Computed values

compound	space group	system	method	remark	result
a free-standing (-111) film of 6 cation layers cut from monoclinic (P21/c) Hf0.5Zr0.5O2	-	Hf and Zr in alternate planes, bare, doped with 2 Lu for Hf and 1 O vacancy per 44 Å² cell, dopants in the outermost cation layer	one-shot HSE06 on r2SCAN+rVV10 orbitals and geometries	not checked against measurements; the k-mesh can miss a band edge; 4f levels left out	IP (surface near the dopants) 6.70 eV; IE (face away from the dopants) 7.59 eV; χ (dopant-side surface) 1.59 eV; electron affinity (EA) at the face farther from the dopants 2.48 eV; calculated energy band gap (counting any surface states) 5.1 eV
hafnium disilicide (HfSi2)	Cmcm, #63	freestanding NW (wire axis ∥ [001], D = 1.3 nm), 30 atoms per unit cell, composition Hf10Si20	PBEsol + non-self-consistent spin-orbit coupling on rescaled r2SCAN geometries	-	density of states at the Fermi level 0.400 states/(eV atom)
non-crystalline In-Ga oxide of metal composition In:Ga = 1:2	-	O atom (bonded to 1 In and 2 Ga; 3.06 Å from the defect) at interstitial H (charge -1; as H on metal; nearest metals Ga at 1.8 Å, In at 2.1 Å, In at 2.4 Å, In at 3.3 Å and Ga at 3.5 Å)	r2SCAN	such values missed their lab check; a learned potential made the glass; usually not the lowest form at this charge; includes a lasting rearrangement of the glass	¹⁷O quadrupole coupling constant (C_Q) 5.30 MHz; asymmetry ηQ of the quadrupole coupling tensor 0.13
gaseous Mg(SiH3)Cl	-	name: chloro(silyl)magnesium	binary-encounter-Bethe (BEB) theory on Hartree-Fock orbitals with an ωB97M-V threshold	this method missed its lab check	maximum total electron-impact ionization cross section 10.6 Å²
the reaction AlH(hfac)* → Al(hfac)* + H* on Al/Cu-terminated θ-CuAl2(101)	-	hfac: hexafluoroacetylacetonate	optB88-vdW//rev-vdW-DF2	the same calculation in rev-vdW-DF2 missed its lab check	activation energy from the adsorbed reactant 0.81 eV
the reaction Co(Me-amd)2(g) → Co(s) + 7/2 C(s) + 2 N2(g) + 9/2 CH4(g)	-	Me-amd: N,N'-dimethylacetamidinate	RPBE//rev-vdW-DF2	this method missed its lab check, putting depositions too far uphill	ΔEel for the reaction -4.54 eV; thermodynamic driving force as ΔG of reaction at 200 °C, each gas at 1 bar -8.22 eV; thermodynamic driving force as ΔG of reaction at 300 °C, each gas at 1 bar -8.89 eV; thermodynamic driving force as ΔG of reaction at 400 °C, each gas at 1 bar -9.55 eV
In substituting for one Si atom at a depth of 5.1 Å in Si/Ti-terminated Ti5Si3(0001)	-	-	rev-vdW-DF2	this method missed its lab check on pure metals; run without spin, though it may be magnetic	E_form(In_Si) with respect to InH3(g) − 3/2 H2(g) and solid Si 0.13 eV
interstitial Co in amorphous In2O3	-	charge q = -1, EF − E_VBM = Eg/2, mean of the per-cell minimum-energy sites	HSE06 on r2SCAN geometries	not checked against measurements; a learned potential made the glass; charge or spin leaves the guest in some cells; an electronic state is unsure	dissolution energy with respect to a free Co atom -2.40 eV
ditantalum silicide (Ta2Si)	I4/mcm, #140	isolated 0.29 nm thick (110) slab, 3 atomic layers, Ta termination top and bottom, bulk-truncated d12(Ta–Si) = 0.75 Å	r2SCAN	the relaxation wasn't fully converged; magnetic here, unlike the bulk, perhaps spuriously; functionals differ widely on its moments	maximum atomic magnetic moment 0.20 μ_B; lowest site magnetic moment (largest moment taken as positive) 0.00 μ_B; summed site magnetic moments Σm_i per 4-atom cell 0.39 μ_B
interstitial nitrogen just below the aluminum-terminated (110) surface of Al3Ti	-	N coverage 10.0 atoms/nm² (7 per cell), most weakly bound atom at its most stable site 2.15–5 Å below the surface, the rest staying adsorbed	rev-vdW-DF2	the layer reconstructs the surface, and other reconstructions may be lower; a whole plane shifted sideways, so it may depend on the slab's size	smallest of the three nitrogen vibration frequencies in the rigid-lattice approximation 369 cm^-1; middle of the three vibrational frequencies of N (host atoms fixed) 469 cm^-1; highest of the three vibrational frequencies of N (host atoms fixed) 609 cm^-1
reaction Ru(CH2CHCHCH2)(PhEt)* → Ru(CH2CHCCH2)(PhEt)* + H* on Ru(10-15) precovered with 5.9 CO per nm²	-	1.69 nm² cell, PhEt: ethylbenzene	harmonic transition-state theory on RPBE//rev-vdW-DF2	an adsorbed state may be short-lived; may be too fast, as any rise to the separated fragments isn't counted	log10 k_fwd (s⁻¹) at 200 °C 5.6; log10 k_fwd (s⁻¹) at 300 °C 6.8; log10 k_fwd (s⁻¹) at 400 °C 7.7
bare (111)-oriented platinum surface	-	surface Pt atom (bonded to 9 Pt, and to S of the adsorbate; 0.1 Å above the adsorbate-free surface's top heavy atom) beside intact adsorbed EtSH, areal coverage of 0.94 per square nanometer	RPBE ΔSCF on r2SCAN+rVV10 geometries	its lab check passed, but had no case like this	BE(Pt 4f7/2) relative to the Fermi edge with single-line experimental calibration 71.50 eV; Pt 4f7/2 BE shift from the substrate signal 0.44 eV
tantalum mononitride (TaN)	P-62m, #189	Ir at the N position (Ir_N)	r2SCAN	not checked against measurements; may not be converged with the cell's size	dissolution energy of Ir with bulk Ir and N2 as reference states 8.23 eV
the gas-phase reaction [Be(OMe)2]2 → 2 Be(OMe)2	-	-	a collision-limit estimate on ωB97M-V//PBE0-D3(BJ)	not checked against measurements	upper-bound log10 k(p→∞) at 200 °C, with k in s⁻¹ -4.2; upper-bound log10 k(p→∞) at 300 °C, with k in s⁻¹ 0.2; upper-bound log10 k(p→∞) at 400 °C, with k in s⁻¹ 3.2
zinc blende AlN with C on 4.17% of the anion sites and O on 4.17% of the anion sites	-	Al48C2N44O2 supercell, cell shape and volume relaxed to zero stress	LDA	not checked against measurements	a-axis lattice parameter 4.351 Å
w-aluminium nitride	-	Ca–Sc complex (Ca_Al–Sc_Al), charge 0, spin 1/2, about C1 symmetry, nucleus: N with 3 Al at 1.90 to 1.93 Å and 1 Ca at 2.23 Å, with the most spin	HSE06	-	¹⁴N A-tensor eigenvalue of smallest magnitude -12.3 MHz; nitrogen-14 hyperfine interaction tensor eigenvalue with the middle absolute value -12.3 MHz; ¹⁴N HFC tensor principal value of greatest magnitude 94.7 MHz; core-polarization contribution to the ¹⁴N isotropic hyperfine coupling constant -35.5 MHz
threefold-coordinated N with a dangling bond (bonded to two Si and one Ga) near Si3N4/Al0.25Ga0.75N interfaces on polar Al0.25Ga0.75N faces	-	1.4 Å into the amorphous Si3N4 from interface 1, the metal face, (0001), of Al0.25Ga0.75N against Si3N4, total charge 0, reaction: N-H + H′2 → N-H′ + HH′	HSE06	one path at one site in one model; not checked against measurements	E(initial) w.r.t. isolated passivated site (q = 0) + gas-phase H2 0.51 eV; transition-state energy relative to the isolated neutral passivated site and gas-phase H2 2.26 eV; final-state energy EFS measured from the neutral passivated site and gas-phase H2 at infinite separation 0.51 eV
(0001) surface of 4H-SiC with every top-layer Si atom terminated by a single OH	-	C atom (in CHF2; bonded to H and 2 F, and to O of the surface) of reacted CF2 (turned into CHF2 (with H from the slab, on O)), areal coverage of 1.02 per square nanometer	HSE06 ΔSCF on r2SCAN+rVV10 geometries	an idealized termination; other products may be lower	EB(C 1s) (adsorbate-free surface E_vac = 0, calibrated to one experimental line) 295.97 eV; C 1s BE shift from the substrate signal 8.12 eV
cobalt monosilicide (CoSi)	P2_13, #198	He at an interstitial site (He_i), energetically most favorable site, chemical potential taken from gaseous He	PBEsol on rescaled r2SCAN geometries	not checked against measurements	solution energy E_sol excluding zero-point energy 5.69 eV; energy of solution corrected for zero-point vibrations using r2SCAN frequencies 5.81 eV
lone tantalum adatom on otherwise adsorbate-free β-Si3N4(0001)	-	unreacted with the surface	rev-vdW-DF2	the same calculation in r2SCAN+rVV10 missed its lab check; the intact adatom is only metastable; the surface is metastable, as it has a lower form	E_bind vs. free atom (> 0 if bound) 8.31 eV
α-cristobalite SiO2(101) with 4.9 single silanols per nm²	-	Ir atom (in a molecule with no bond to the surface; bonded to 9 C) of intact adsorbed (1,5-cyclooctadiene)(ethylcyclopentadienyl)iridium, coverage 0.61 per nm²	r2SCAN ΔSCF on r2SCAN+rVV10 geometries	its lab check passed, but had no case like this; its calibration, in a metal, may not carry over; less sure for a transition metal in a compound	EB(Ir 4f7/2) (adsorbate-free surface E_vac = 0, calibrated to one experimental line) 66.78 eV
substitutional Nb_Hf in a Mo(110)/m-HfO2(010)/Mo(110) stack with 5.6 excess O atoms per nm²	-	in m-HfO2, 10.5 Å from the outermost atomic plane of the electrode at interface 2, coordinated by 7 O, 9.4×10¹³ cm⁻²	HSE06	one site in one model; a hybrid's energy for a metal is a doubtful reference; not checked against measurements	formation energy at the electrode's Fermi level (against bcc Nb and hcp Hf) 3.32 eV
(10-14) MnCl2	-	reaction Mn* + 2 Cl* + HBr(g) → Mn vacancy + MnClBr(g) + HCl(g) at a top Mn atom (originally bonded to 5 Cl), lateral cell area of 1.58 nm²	rev-vdW-DF2//r2SCAN+rVV10	r2SCAN+rVV10 missed its lab check on which materials etch	energy of the overall reaction per atom removed 2.22 eV
bare Ir(111) facet	-	reaction RuO4 → RuO3* + O* (dissociative adsorption), 1.02 nm² slab cell	transition-state theory on rev-vdW-DF2//r2SCAN+rVV10	r2SCAN+rVV10 missed its lab check on barriers; a barrierless path may exist; a lower path may exist	log₁₀ of the first-order rate constant for reaction from the adsorbed state, in s⁻¹, at 100 °C 7.7; log₁₀ of the first-order rate constant for reaction from the adsorbed state, in s⁻¹, at 200 °C 8.8; log₁₀ of the first-order rate constant for reaction from the adsorbed state, in s⁻¹, at 300 °C 9.6; log₁₀ of the first-order rate constant for reaction from the adsorbed state, in s⁻¹, at 400 °C 10.1